Na2BrCl (P4/mmm) by r²SCAN → enthalpy of mixing ΔH_mix from the Fm-3m end members NaBr and NaCl 12.48 meV per atom
Na4BrCl3 (Pm-3m) by PET-MAD-S 1.6 (machine-learned potential) → enthalpy of mixing ΔH_mix from the Fm-3m end members NaBr and NaCl 10.55 meV per atom